Simulation summary

| Crystal | Space group | Functional | Enthalpy of mixing ΔH_mix from the C2/c end members TaPO5 and TaAsO5 [meV per atom] |
|---|---|---|---|
| monoclinic Ta2AsPO10 | C2, #5 | DFT-PBEsol | 4.648 |